| Formula | Symmetry | Case | Functional | Thermoelectric power from AMSET for 10¹⁹ holes/cm³ at 600 K [μV/K] | p-type PF_max (AMSET, 600 K) [μW/(cm K²)] | p-type PF_max (AMSET, best axis, 600 K) [μW/(cm K²)] | Thermoelectric power factor (PF) anisotropy ratio, best/worst axis, with hole doping optimized for the best axis (AMSET, T = 600 K) | Maximum p-type thermoelectric figure of merit at 600 K (assumed κL) |
|---|---|---|---|---|---|---|---|---|
| magnesium cadmium selenide MgCdSe4 | P21/c, #14 | temperature: 600, bands: hse06, carriers: holes, doping: 19 | AMSET without the carriers' screening of phonons (r²SCAN's bands fitted to HSE06's, with spin-orbit coupling) | 350 | 7.9 | 13.2 | 2.0 | 0.32 |
| YBiTe3 | R-3m | temperature: 600, bands: hse06, carriers: holes, doping: 19 | AMSET without the carriers' screening of phonons (r²SCAN's bands fitted to HSE06's, without spin-orbit coupling) | 537 | 13.0 | 18.5 | 8.4 | 0.60 |